Calculated properties

SnTiPtSe6 (P-31m) by r2SCAN+D3(BJ) -> density of states N(E) averaged over approximately EF ± 0.4 eV 0.207 states/eV per atom, total energy with respect to the P312-ordered phase -45.29 meV per atom
MgTaPt₆ (P4/mmm) by SevenNet-0 (machine-learned potential) -> lowest Γ-point phonon frequency excluding acoustic modes (imaginary reported as negative) 51.56 cm-1